| compound | case | method | remark | result |
|---|---|---|---|---|
| an O vacancy with added 2 H near the interface of HfO2 on Si(001) | 6.5 Å into the amorphous HfO2 from interface 1, the upper (001) face of Si against HfO2 | TASK | one site in one model; shallow levels aren't counted | stable charge with the Fermi level at the VBM of Si 2 e; stable charge with the Fermi level at the CBM of Si 0.00 e |
| monoclinic hafnia | Tc atom occupying a Hf lattice site, charge +2, spin 1/2, about C1 symmetry, nucleus: O with 1 Tc at 2.00 Å and 3 Hf at 2.22 to 2.38 Å, 2.0 Å from the atom with the most spin | r²SCAN on HSE06 geometries | - | quadrupole coupling eQVzz/h of ¹⁷O -5.09 MHz; net spin on the atom (in its Voronoi cell) 0.043 electrons |